| compound | space group | case | theory | remark | result |
|---|---|---|---|---|---|
| *SiBr₃CH₃ → *SiBr₃ + *CH₃ on the Si-terminated (112) facet of tetragonal-phase MoSi₂ | - | - | RPBE//rev-vdW-DF2 | the reactant is unbound in this method, so this means little | activation barrier relative to the adsorbed reactant 1.67 eV |
| isolated slab with 3 metal-atom layers built from bulk ferroelectric Pca21 HfO₂ in the (111) orientation | - | polar axis: c, in-plane lattice: relaxed, reference area: as cut, adsorbates: none | HSE06 on r2SCAN+rVV10 geometries | not checked against measurements; the k-mesh can miss a band edge | ionization potential E_vac − E_VBM at the positively polarized surface 6.73 eV; ionisation energy at the polarisation's negative face 8.21 eV; electron affinity (positive polarization face) 1.76 eV; EA of the negatively polarized surface 3.23 eV; theoretical energy gap (counting any surface states) 4.97 eV |
| monoclinic Ga₂O₃ | - | F_O–N_O center, charge 0, on the O site with 3 Ga at 1.84 to 1.94 Å and the O site with 4 Ga at 1.87 to 2.07 Å, atom: F with 3 Ga at 1.88 to 2.25 Å, part of the defect | PBEsol ΔSCF on r2SCAN geometries | such values missed their lab check, which had only other elements | F 1s XPS chemical shift vs. F on the O site (q = +1) -0.68 eV |
| clean Si(001)-2×1 having a lone carbon atom in the subsurface position just under the site | - | reaction SiH3CH3(g) → SiH2CH3* + H* (dissociative adsorption) at the two atoms of one dimer (bare Si and bare Si), in-plane supercell area 2.36 nm² | rev-vdW-DF2//r2SCAN+rVV10 | r2SCAN+rVV10 missed its lab check on barriers | activation energy from the adsorbed state 0.37 eV; energy of the transition state above the separated reactants -0.19 eV; reverse activation energy 2.05 eV |
| dissociative electron attachment to gas-phase NiOF yielding NiF⁻ + O | - | - | PBE0-D3(BJ)//ωB97X-D3(BJ) | not checked against measurements; a ground state's spin is unsure | minimum energy thermochemically required for the reaction at 0 K 2.45 eV |
| first intermediate in the aqueous oxidation of the Ge-Si bond of Ge(GeH3)(SiH3)(OH)-SiH3 (a cluster model of SiGe) by peracetic acid | - | 3 further explicit waters, etchant at 1 mol/L, multistep oxidation; at this point: with the bond whole | B3LYP-D4/C-PCM | - | internuclear distance of the scissile Ge–Si bond to the leaving group 2.404 angstrom |
| one Ne atom on free-standing monolayer h-BN with a ten-atom hole (two fused rings) whose 8 rim atoms each carry one H | - | the relaxed defect's two sides differ, and one is called the upper | transition-state theory on r2SCAN+rVV10 | not checked against measurements; rough, by a factor of ten or more; no tunnelling | log10 of the crossing frequency in s⁻¹ through a single pore from the gas at 1 bar, 25 °C 6.1; base-10 logarithm of the per-pore translocation prefactor in s⁻¹ from the gas phase at 1 bar and 25 °C 6.5; log10 of the crossing frequency in s⁻¹ through a single pore from the gas at 1 bar, 400 °C 6.5; base-10 logarithm of the per-pore translocation prefactor in s⁻¹ from the gas phase at 1 bar and 400 °C 6.7 |
| H loss from SiH₂I₂* to give SiHI₂* and H* on the Si-terminated (111) facet of CoSi₂ already carrying 16.1 Si adatoms per nm² | - | slab cell with a surface area of 1.12 nm² | r2SCAN+rVV10//rev-vdW-DF2 | the same calculation in rev-vdW-DF2 missed its lab check on clean surfaces' barriers; the clean surface's value is doubtful; it binds differently on the clean surface | transition-state destabilisation relative to the clean surface, both energies referenced to the gas (positive = less stable) 0.20 eV |
| amorphous Al2O3 with 7.2 F per nm² | - | surface Al atom (bonded to F and 3 O, and to C of the adsorbate; 1.5 Å below the adsorbate-free surface's top heavy atom) beside intact adsorbed GaMe3, coverage 0.90 per nm² | r2SCAN on r2SCAN+rVV10 geometries | one small patch, and a learned potential made the glass; the surface is metastable, as it has a lower form; at best metastable, as a reacted form is lower; a bond of the surface opens | net Bader charge of the aluminum atom in the ground state 2.50 e; Bader charge on Al in the core-hole state, including the charge of the hole 2.82 e |
| first transition state for cleavage of the Si-N bond in the silicon nitride cluster model Si(NH₂)₃-NHSi(OH)₃ by aqueous HF₂⁻ | - | 3 further explicit waters, etchant at 1 mol/L, associative path; at this point: Si-F forms | B3LYP-D4/C-PCM | - | internuclear distance of the scissile Si–N bond to the leaving group 1.714 angstrom; imag. freq. (abs. value) 144 cm⁻¹; incipient Si–F bond length 2.381 angstrom; angle of the bond being formed to the leaving-group bond 80 degrees |
| MoOCl₄* → MoOCl₃* + Cl* on Mo(110) with 5.3 × 10¹⁴ Cl atoms/cm² present beforehand | - | slab cell with a surface area of 1.12 nm² | harmonic transition-state theory on rev-vdW-DF2 | this method missed its lab check on clean surfaces' barriers; the layer rearranges into a higher form than its reference, and a lower one may exist; it may split as it lands | lg(k_fwd/s⁻¹) at 200 °C 9.3; lg(k_fwd/s⁻¹) at 300 °C 9.9; lg(k_fwd/s⁻¹) at 400 °C 10.4; log10(k_rev/s⁻¹) at 300 °C, per site at unit coverages 5.0 |
| amorphous InGaZnO4 (cooled at 3 K/ps) | - | In atom (bonded to 5 O at 2.13 to 2.19 Å), defect-free, quenched sample 7 | HSE06 on r2SCAN geometries | such values missed their lab check, which had only other elements; a learned potential made the glass; the sign means little, as η is near 1 | ¹¹⁵In NQCC (C_Q) 98 MHz |
| Al₂Ti | No. 65 | Va_Al, the Al 2d position (a < b) | r2SCAN + dilute-defect thermodynamics | not checked against measurements | effective defect formation energy in the stoichiometric compound at low temperature 1.79 eV |
| B₂Nb₂Os | No. 128 | - | r2SCAN meta-GGA | - | a 5.899 angstrom; c lattice constant 6.864 angstrom |
| isolated system of one neutral nickel atom and one neutral yttrium atom | - | Y → Ni (at rest), vs. E_lab, classical scattering on the repulsive part of V(r), lowest state found | scalar-relativistic r2SCAN | not checked against measurements | nuclear contribution to the stopping cross section at 251 eV 440 eV Å²; nuclear contribution to the stopping cross section at 754 eV 851 eV Å²; nuclear contribution to the stopping cross section at 2515 eV 1640 eV Å²; nuclear contribution to the stopping cross section at 7544 eV 2580 eV Å² |
| monoclinic Hf₀.₅Zr₀.₅O₂, space group P21/c, doped with erbium (18.8% of cation sites) and containing 4.69% compensating oxygen vacancies | - | fully relaxed, single Hf₁₃Zr₁₃Er₆O₆₁ SQS | r2SCAN meta-GGA | not checked against measurements | shortest edge length of the pseudo-cubic unit cell 5.199 angstrom; median of the three pseudocubic lattice parameters 5.223 angstrom; long-axis lattice parameter of the pseudocubic cell 5.347 angstrom |